Calculated properties

initially bare Ge(100), with buckled dimers (p(2×2)), then modified (added Br: 1.6 per nm²), recoil ejection of GeBr from the surface, kick along the outward normal to the group GeBr as a whole, which has 3 Ge-Ge bonds to the surface and whose Ge lies 2.18 Å below the highest atom, 1.28 nm² cell at 0 K / r2SCAN meta-GGA / mean germanium-germanium bond length to the surface before the kick: 2.49 Å / Ge-Br bond length within the group before the kick: 2.34 Å / net Bader (AIM) charge on the group in the pre-recoil state: -0.09 e